(110) V8Co surface (I4/mmm), thickness t = 18.5 Å by DFT (r2SCAN) -> electron work function 4.92 eV
SrRu2P2 (I4/mmm), Ir at the Ru position, 1/10 substitution by PET-OMat-S (machine-learned potential) -> substitutional energy -0.03 eV
(10-11) MgCu6Zn6 surface (P6/mmm), thickness t = 7.6 Å by DFT-PBEsol -> electronic density of states near the Fermi level (within about 0.2 eV) 0.368 states/eV per atom
TiCr2 (Fd-3m), W at the Ti position, 1/8 substitution by hybrid DFT (HSE06) -> electronic density of states near the Fermi level (within about 0.4 eV) 0.377 states/eV per atom
BaVAsO6 (P312) by DFT-PBEsol -> harmonic mean of the directional hole effective masses 1.946 m0, Voigt–Reuss–Hill shear modulus 41.15 GPa, E_VRH 109.5 GPa, C11 220.1 GPa, C12 116.5 GPa
(100) CoPt3 surface (I4/mmm), thickness t = 3.8 Å by BEEF-vdW -> calculated band gap Eg 0.00 eV
(10-11) ScCo6Ge6 surface (P6/mmm), thickness t = 3.8 Å by r2SCAN+rVV10 -> electronic density of states near the Fermi level (within about 0.2 eV) 0.699 states/eV per atom
Hf2Zr5C7 (R-3m) by rev-vdW-DF2 -> electronic density of states near the Fermi level (within about 0.4 eV) 0.157 states/eV per atom
AgCo4MnTe7Se (R3m) by PBEsol+DMFT -> largest long-lived d-shell local moment in the paramagnetic state 3.795 μ_B, maximum equal-time d-shell moment 3.901 μ_B
Sn4MgZnO6 (Pm) by DFT (r2SCAN) -> cell volume per atom 19.1 Å3/atom
MoIr2, film, in (001) orientation,, ~11 Å thick ({0001} of the parent hexagonal lattice), outermost Ir replaced by Rh by DFT-PBEsol -> electron work function 4.90 eV
Ca2NiTe4O10Cl2 (P-1), neutral Te vacancy (3-fold site), 38-atom cell by PBEsol+DMFT -> largest long-lived d-shell local moment in the paramagnetic state 1.031 μ_B, maximum equal-time d-shell moment 1.553 μ_B
Cr6AlP (Pm-3) by DFT (r2SCAN) -> a-axis length 4.492 angstrom
Ag2MnSnS4 (I-42m) by N12 -> calculated gap between the highest occupied and lowest unoccupied levels 0.060 eV
scandium oxide fluoride (P41212), P at the O position, 1/16 substitution by MACE-MPA-0 (machine-learned potential) -> substitutional energy 7.09 eV
BaAu2ZnIn (I-4m2) by vdW-DF-cx -> electronic density of states near the Fermi level (within about 0.2 eV) 0.525 states/eV per atom